First-principles data

compound, space group, case, functional, remark, log10 of the equilibrium concentration of dissolved C in atoms per host atom at 100 °C, log10 of the equilibrium concentration of dissolved C in atoms per host atom at 400 °C, log10 of the equilibrium concentration of dissolved C in atoms per host atom at 800 °C
Rh, Fm-3m, "C trapped at a vacancy, vacancies in equilibrium, under 1 bar each of CH4 and H2, if no compound forms", r²SCAN, not checked against measurements, -37.5, -18.1, -8.8
Ni3Al, Pm-3m, "interstitial C, under 1 bar each of CH4 and H2, if no compound forms", PBEsol on rescaled r²SCAN geometries, "not checked against measurements; run without spin, though r2SCAN would give the crystal moments; beyond the dilute limit, so only a formal value", -0.2, 1.8, 3.0